First-principles data

r2SCAN predicts that the (100) face of Ir$_{2}$ThSi$_{2}$ in #129 (outermost layer Ir2ThSi2, subsurface Ir2ThSi2) has an outer atoms move out from slab middle (Th) of -0.15 Å and an outer atoms move out from slab middle (Si) of 0.09 Å.
r2SCAN predicts that the (110) face of AgScS$_{2}$O$_{8}$ in #12 (outermost layer O, subsurface S and O) has an outer atoms move out from slab middle (O) of -0.09 Å.